Simulation summary

Compound & Case & Theory & Remark & Result \\
\hline
2H-MoSe$_{2}$ & $\mathrm{As_{Se}}$ & HSE06 & not checked against measurements & max. stable charge state q 0.00 e; minimum stable charge state -1 e \\
dissociative electron attachment to gas-phase W(CO)$_{5}$ producing W(CO)$_{4}$⁻ and CO & - & PBE0-D3(BJ)//ωB97X-D3(BJ) & not checked against measurements & thermochemical reaction threshold ΔE(0 K) -0.01 eV \\